{"compound": "hexagonal WTaSi₂", "space_group": "P6̄m2, no. 187", "method": "SCAN", "formation energy per atom [eV/atom]": -0.09}
{"compound": "orthorhombic IrPtCu₂Al₄", "space_group": "Cmm2, no. 35", "method": "PET-OMat-S (machine-learned potential)", "formation energy per atom [eV/atom]": -0.64}
{"compound": "rhombohedral GaAl₂BN₄", "space_group": "R3m, no. 160", "method": "r2SCAN", "formation energy per atom [eV/atom]": -1.04}
{"compound": "tetragonal Sr₂BiF₂", "space_group": "I4/mmm, no. 139", "method": "r2SCAN", "formation energy per atom [eV/atom]": -2.96}